First-principles data

compound & symmetry & functional & remark & electronic thermal conductivity κe at 300 K estimated using the Wiedemann-Franz law [W m-1 K-1] & B/G & speed of longitudinal sound waves [km s⁻¹] & transverse wave speed cT [km s⁻¹] & average acoustic velocity [km s⁻¹] & θD [K] & κ_min [W m-1 K-1] \\
\hline
Zr5C3N2 & R-3m, rhombohedral & r²SCAN & metallic, and in good metals electrons carry most of the heat & 55 & 1.34 & 8.44 & 5.16 & 5.70 & 727 & 1.9 \\
Mg3RhCu2 & P4/mmm, tetragonal & r²SCAN & metallic, and in good metals electrons carry most of the heat & 110 & 1.90 & 5.21 & 2.90 & 3.23 & 389 & 1.0 \\
ZrRhCu2 & I4/mmm & r²SCAN & metallic, and in good metals electrons carry most of the heat & 59 & 3.48 & 5.06 & 2.31 & 2.60 & 318 & 0.91 \\
Ir2Pt & I4/mmm, tetragonal & r²SCAN & metallic, and in good metals electrons carry most of the heat & 86 & 2.06 & 4.98 & 2.70 & 3.02 & 368 & 0.97 \\